Simulation summary

HSE gives Co3NiAl2 (Cm) (remark: doubtful: it includes the strain energy of another functional's geometry) an E_form of -0.4 eV per atom.